Task: estimate the CCSD(T) with measured sublimation enthalpies and rev-vdW-DF2's formation energy of the solid result for the reaction Ni(CH2CHCH2)Cp(g) + 2/3 Si3H8(g) → NiSi2(s) + 4 C2H2(g) + 11/3 H2(g).
Answer: enthalpy of reaction at 298 K 5.66 eV

Task: estimate the r2SCAN+rVV10 result for SnCl4 on Si(100)-(2×1) bearing an OH–H pair on every dimer in the same-side (non-alternating) arrangement along the row (undissociated, 0.85 molecules/nm²) (remark: not checked against measurements; at best metastable, as a reacted form is lower in r2SCAN+rVV10).
Answer: adsorption energy (negative if bound) -0.83 eV